| Compound | Space group | experiment | Method | Remark | Result |
|---|---|---|---|---|---|
| BaFeCu5As2 | Pmm2 | - | r²SCAN+rVV10 | - | volume per atom 17.0 Å³/atom |
| Cr2MnB3 | Cmcm | - | r²SCAN | the magnetic order is undecided | magnetization M 0.07 μB/atom |
| NpOs2 | Fm-3m | NpOs2 (Fd-3m): band gap 0 eV (a metal, no gap) | r²SCAN+rVV10 | - | calculated bandgap 0.00 eV |
| TiCoGe | P-62m | - | GGA-PBE | - | volume per atom 13.8 Å³/atom |
| PtI3Cl | P-1 | - | r²SCAN+rVV10 | - | E_form -0.28 eV/atom |
| TiVMn3 | P4/nmm | - | r²SCAN | - | mass per unit volume 6.23 g/cc; energy of cohesion 3.95 eV/atom; DOS at EF 0.644 per eV per atom |
| Mg4Zr5Zn | P4mm | - | r²SCAN | - | mass per unit volume 4.69 g/cc; energy relative to competing phases -5 meV atom⁻¹; energy of cohesion 3.75 eV/atom; DOS at EF 0.61 per eV per atom |
| NaSc(CN2)2 | Pbcn | - | r²SCAN | - | E_form -0.84 eV/atom |